Computed values

Compound & Symmetry & Method & Result \\
\hline
tetragonal Hf$_2$CuBi$_3$ & No. 115 & DFT (r2SCAN) & elastic constant (C11) 131 GPa; elastic constant (C12) 72.3 GPa; elastic constant (C13) 59.6 GPa; elastic constant (C33) 149 GPa; elastic constant (C44) 36.2 GPa; elastic constant (C66) 76.5 GPa \\
tetragonal BaAuIn$_6$ & No. 123 & DFT (r2SCAN) & elastic constant (C11) 66.9 GPa; elastic constant (C12) 37.4 GPa; elastic constant (C13) 37.4 GPa; elastic constant (C33) 86.1 GPa; elastic constant (C44) 23.7 GPa; elastic constant (C66) 20.8 GPa \\
monoclinic Sr$_2$NdBiO$_6$ & No. 14 & DFT (r2SCAN) & elastic constant (C46) 6.3 GPa \\
tetragonal Sr$_{11}$Ru$_4$O$_{24}$ & No. 88 & DFT (r2SCAN) & elastic constant (C16) 2.7 GPa \\
tetragonal RhPd$_3$Pt$_2$ & No. 123 & DFT (r2SCAN) & elastic constant (C11) 351 GPa; elastic constant (C12) 131 GPa; elastic constant (C13) 173 GPa; elastic constant (C33) 262 GPa; elastic constant (C44) 90.0 GPa; elastic constant (C66) 43.0 GPa \\
orthorhombic Ti$_3$Pd$_2$In$_3$ & No. 71 & DFT (r2SCAN) & elastic constant (C11) 164 GPa; elastic constant (C12) 68.0 GPa; elastic constant (C13) 112 GPa; elastic constant (C22) 164 GPa; elastic constant (C23) 103 GPa; elastic constant (C33) 162 GPa \\
hexagonal NdCuSi & No. 194 & DFT (r2SCAN) & elastic constant (C11) 186 GPa; elastic constant (C12) 47.3 GPa; elastic constant (C13) 71.6 GPa; elastic constant (C33) 111 GPa; elastic constant (C44) 55.1 GPa \\
PtCu6Ag & P4/mmm & DFT (r2SCAN) & elastic constant (C11) 211 GPa; elastic constant (C12) 137 GPa; elastic constant (C13) 143 GPa; elastic constant (C33) 206 GPa; elastic constant (C44) 90.7 GPa; elastic constant (C66) 84.8 GPa \\
monoclinic Sc$_4$AsPSe$_2$ & No. 10 & DFT (r2SCAN) & elastic constant (C44) 72.9 GPa; elastic constant (C55) 71.9 GPa; elastic constant (C66) 61.7 GPa; elastic constant (C15) -17.6 GPa; elastic constant (C25) 17.8 GPa; elastic constant (C35) 0.0 GPa \\
AgNb2PS10 & C2/c & r2SCAN+rVV10 & elastic constant (C11) 30.7 GPa; elastic constant (C12) 15.9 GPa; elastic constant (C13) 18.3 GPa; elastic constant (C22) 32.5 GPa; elastic constant (C23) 12.6 GPa; elastic constant (C33) 108 GPa \\
orthorhombic Mg$_5$AgIn$_6$ & No. 71 & DFT (r2SCAN) & elastic constant (C44) 10.2 GPa; elastic constant (C55) 20.8 GPa; elastic constant (C66) 8.5 GPa \\
La2Ru2Ga2C & C2/m & DFT (r2SCAN) & elastic constant (C11) 97.2 GPa; elastic constant (C12) 72.0 GPa; elastic constant (C13) 41.8 GPa; elastic constant (C22) 160 GPa; elastic constant (C23) 59.3 GPa; elastic constant (C33) 153 GPa \\
Sr2UO5 & P21/c & DFT (r2SCAN) & elastic constant (C11) 161 GPa; elastic constant (C12) 68.2 GPa; elastic constant (C13) 55.3 GPa; elastic constant (C22) 162 GPa; elastic constant (C23) 65.1 GPa; elastic constant (C33) 168 GPa \\
orthorhombic Y$_3$Tl$_5$ & No. 63 & DFT (r2SCAN) & elastic constant (C11) 93.9 GPa; elastic constant (C12) 52.6 GPa; elastic constant (C13) 42.9 GPa; elastic constant (C22) 92.4 GPa; elastic constant (C23) 35.9 GPa; elastic constant (C33) 96.7 GPa \\
orthorhombic magnesium sulfate (MgSO$_4$) & No. 62 & DFT (r2SCAN) & elastic constant (C44) 28.0 GPa; elastic constant (C55) 35.7 GPa; elastic constant (C66) 43.7 GPa \\
trigonal Ag$_2$FeAlO$_4$ & No. 164 & r2SCAN+U & elastic constant (C11) 259 GPa; elastic constant (C12) 87.6 GPa; elastic constant (C13) 82.9 GPa; elastic constant (C33) 458 GPa; elastic constant (C44) 13.9 GPa; elastic constant (C14) -1.2 GPa \\